First-principles data

With r2SCAN on r2SCAN+rVV10 geometries, we obtain for a Cl atom (bonded to B) of intact adsorbed BCl3 on amorphous InGaZnO4 with a surface OH density of 6.9 nm⁻² (adsorbed at a surface density of 0.86 × 10¹⁴ per cm²) (remark: one small patch, and a learned potential made the glass; the surface is metastable, as it has a lower form; a bond of the surface opens) a Bader effective charge of chlorine in the ground state of -0.73 e, a QTAIM charge of Cl in the presence of the core hole, including the hole's charge of 0.04 e and a number of electrons gained by the adsorbate on core-hole formation from Bader analysis, which overestimates the charge transfer of 0.16. Calculations on a Sn atom (in a molecule with no bond to the surface; bonded to 4 N) of intact adsorbed Sn(NMe2)4 on amorphous SiO2 with 4.1 Si-CH3 groups/nm² (adsorbed at a surface density of 0.69 × 10¹⁴ per cm²) with PBEsol ΔSCF on r2SCAN+rVV10 geometries (remark: not checked against measurements; one small patch, and a learned potential made the glass) yield a core-level Sn 3d5/2 binding-energy shift (relative to Sn bonded to 4 N in gaseous Sn(NMe2)4) of -0.62 eV.